Computed values

Calculations on Cr substituting for V in ScVSi2S2 (P4mm) (1 in 4) with DFT (PBE) yield a lattice constant a of 3.464 Å, a lattice constant c of 7.765 Å, a mean distance from the doped site to its 9 nearest neighbours of 2.601 Å and a change in volume per atom of 0.390 %.

Calculations on a (001) film of CuAl5 (about 13 Å thick ({111} on the underlying cubic axes)) with DFT (LDA) yield a lattice constant a of 2.793 Å, a lattice constant b of 4.815 Å, a mean distance to the nearest neighbour of 2.644 Å and a height between the outermost atoms of 11.70 Å.

Calculations on HfSn2GeO8 (Pmmm) with DFT (PBEsol) yield a lattice constant a of 3.131 Å, a lattice constant b of 6.660 Å, a lattice constant c of 6.690 Å, a density of 7.338 g/cm³, a mean distance to the nearest neighbour of 2.004 Å and a mean distance from Sn to its 6 nearest neighbours of 2.067 Å.

With DFT (PBEsol), we obtain for a 2D sheet of GeSb2SeTe3 a lattice constant a of 4.127 Å and a height between the outermost atoms of 10.85 Å.